Calculated properties

## Ge(001) 2×1 surface without co-adsorbates, reaction F* + H* → HF(g) (recombinative desorption) at facing atoms of two dimer rows (Ge-F and Sn-H), 2.56 nm² surface cell
r²SCAN+rVV10 results
transition-state interatomic distance of the F–H bond made in the reaction: 1.34 Å
d(Sn–H) at the TS (bond cleaved): 1.97 Å
d(Ge–F) at the TS (bond cleaved): 2.01 Å
lower bound on the imaginary frequency of the transition state: 1100 cm-1

## otherwise H-terminated Ge(110), reaction F* + H* → HF(g) (recombinative desorption) at two bonded surface atoms (Ge-F and Ge-H), 1.36 nm² surface cell
r²SCAN+rVV10 results
transition-state interatomic distance of the F–H bond made in the reaction: 1.24 Å
d(Ge–H) at the TS (bond cleaved): 1.81 Å
d(Ge–F) at the TS (bond cleaved): 2.02 Å
lower bound on the imaginary frequency of the transition state: 1132 cm-1

## hydroxylated monoclinic ZrO2(-111), with 2.3 terminal OH, 2.3 bridging OH and 2.3 H2O per nm², etch step HF(g) → F (on 1 Zr) + H (on 1 O) (HF splitting its H-F bond, starting over Zr and O), 1.33 nm² cell
r²SCAN+rVV10 results
scissile F–H bond length in the transition structure: 1.11 Å